Computed values

Q: What does r2SCAN meta-GGA give for B on N's site next to interstitial H in h-BN (P63/mmc) (at the measured lattice, charge +1) (remark: such values missed their lab check, which had only other elements)?
A: The initial-state B 1s core-level binding energy shift relative to the pristine crystal for an atom 0.6 Å from the defect center is 0.23 eV, the initial-state B 1s core-level binding energy shift relative to the pristine crystal for an atom 1.5 Å from the defect center is 2.09 eV, the B 1s core-electron binding energy shift ΔCEBE referenced to defect-free bulk (initial-state model, mean of 2 atoms at a distance of 2.0 Å from the defect centre) is -0.08 eV, the initial-state B 1s core-level binding energy shift relative to the pristine crystal for an atom 2.5 Å from the defect center is 0.93 eV, the B 1s core-electron binding energy shift ΔCEBE referenced to defect-free bulk (initial-state model, mean of 2 atoms at a distance of 2.9 Å from the defect centre) is 1.26 eV and the B 1s core-electron binding energy shift ΔCEBE referenced to defect-free bulk (initial-state model, mean of 2 atoms at a distance of 3.3 Å from the defect centre) is 0.75 eV.